DFT results

| formula | symmetry | theory | surface energy [J m-2] |
|---|---|---|---|
| (110) Ca2LaGeN surface | P4/mbm, tetragonal | r2SCAN meta-GGA | 1.1 |
| (201) PtSnO4 surface | P21212, orthorhombic | r2SCAN meta-GGA | 1.9 |